Crystal; Method; Cell parameter a [Å]; observed
CdTe (cadmium(II) telluride); GGA-PBEsol; 6.491; a = 6.482 Å (zincblende, 298 K)